Simulation summary

Crystal, Space group, Theory, VB1–VB2 splitting [eV]
monoclinic rubidium potassium sodium iodide (RbK₂NaI₄), P2/m, r²SCAN+rVV10, 0.00
monoclinic Ba₆AsP₂Cl₃, C2/m, r²SCAN+rVV10, 0.00
orthorhombic sodium bismuth actinium fluoride (Na₂BiAcF₈), Pmmm, r²SCAN, 1.20
monoclinic K₃Y₂SbTe₆, C2/m, r²SCAN+rVV10, 0.14
triclinic rhenium fluoride (ReF₇), P-1, r²SCAN+rVV10, 0.01
LiMg2InTe4, I-42m, r²SCAN+rVV10, 0.00
monoclinic C₁₄H₁₀Br₂HgN₄S₂, C2/c, r²SCAN+rVV10, 0.00
Ag2ZnSiS4, Pmn21, r²SCAN, 0.08
monoclinic Ag₂CdSnSeS₃, Cm, r²SCAN+rVV10, 0.01
rhombohedral strontium calcium uranium sulfide (SrCa₂US₆), R3, r²SCAN+rVV10, 0.01
rhombohedral yttrium beryllium arsenide (YBe₃As₃), R-3, r²SCAN, 0.00
monoclinic calcium magnesium arsenide (Ca₂Mg₂As₃), C2/m, r²SCAN, 0.42